HSE06 hybrid DFT predicts that spinel magnesium chromite (temperature: 600) has a τ$_{4ph}$⁻¹/τ$_{tot}$⁻¹ for heat-carrying phonons at T = 600 K (HSE06, Boltzmann equation) of 6.6 % and a Λ at κ$_{cum}$/κ$_L$ = 0.5 (HSE06 phonon BTE, 600 K) of 90.4 nm.